Simulation summary

Formula	Space group	System	experiment	Functional	Remark	Result
FeNiB2	I-4m2	-3% biaxial strain in the (110) plane	-	PBEsol	-	volume 7.5 Å³/atom
wurtzite GaAs	P63mc	-	GaAs (cubic, F-43m): band gap 1.42 eV (direct)	PW91	doubtful: the gap is so narrow that the bands may be crossed or inverted	computed band gap 0.10 eV
Pb2MgBr6	P-3m1, #164	on the lattice of Ba2MgBr6	-	PBE	-	computed band gap 2.78 eV
ZrTi3O8	P-4m2	-0.75% uniaxial strain along [110]	-	PET-OMat-S (machine-learned potential)	-	energy relative to the unstrained cell 0.311 meV/atom; uniaxial stress, positive in tension -1.071 GPa